Within LAK on r2SCAN geometries, an O atom (bonded to 3 In; 1.54 Å from the defect) at interstitial H (charge -1; as a hydroxyl; nearest metals Ga at 2.3 Å, In at 2.5 Å, In at 2.7 Å, In at 2.7 Å and In at 2.9 Å) in amorphous oxide of In and Ga in the atomic ratio 1:1 (remark: such values missed their lab check; a learned potential made the glass; metals trap two of the electrons, and in HSE06 such forms are almost never as stable as charge +1) is found to have a ¹⁷O NMR quadrupolar coupling parameter C_Q of 3.42 MHz.
gaseous InMe2(NH3) (name: amminedimethylindium) was studied in ωB97M-V without VV10//ωB97X-D3(BJ), where its molecular dipole moment equals 4.12 D.
Bis(acetylacetonato)dicarbonylruthenium adsorbed on clean C54-TiSi₂(001) surface (lateral cell area: 1.57 nm²) was studied in optB88-vdW//r2SCAN+rVV10 (remark: not checked against measurements; a lower, reacted state exists; includes a rearrangement of the surface; the adsorbed molecule has a nearly broken bond; the slab has a lower form), where its energy change on adsorption of the intact molecule (negative if bound) equals -4.37 eV.
A Ga atom (bonded to 4 O at 1.82 to 1.88 Å) (the lower in coupling of 2 such) in amorphous InGaZnO4 (cooled at 3 K/ps) (defect-free, quenched sample 8) was studied in r2SCAN with semicore states (remark: such values missed their lab check; a learned potential made the glass), where its ⁷¹Ga NMR quadrupolar coupling parameter C_Q equals -17.0 MHz.